Simulation summary

fluorinated m-HfO2(-111) at a coverage of 18.3 F atoms nm⁻², surface Hf atom (bonded to 5 F and 3 O; 2.0 Å below the adsorbate-free surface's top heavy atom) beside intact adsorbed acetylacetone (enol), coverage = 0.76/nm2; PBEsol ΔSCF on r2SCAN+rVV10 geometries (remark: its lab check passed, but had no case like this; the surface is metastable, as it has a lower form; a bond of the surface opens; less sure for a transition metal in a compound); Hf 4f7/2 binding energy shift relative to the substrate peak: 0.85 eV